DFT results

With OFR2, we obtain for HgTlInSnI4 in Cm a reciprocal of the direction-averaged inverse hole effective mass of 0.329 m0.
With PBEsol, we obtain for Al8P3As4Sb in Pm a reciprocal of the direction-averaged inverse hole effective mass of 0.298 m0, a G_VRH of 39.84 GPa, a polycrystalline Young's modulus (Hill) of 101.3 GPa, a largest normal-mode wavenumber at the simulation cell's Brillouin-zone center of 437.6 cm⁻¹, a Voigt-Reuss-Hill Poisson ratio ν_VRH of 0.272 and a theoretical Vickers hardness (Hv, empirical model) of 6.017 GPa.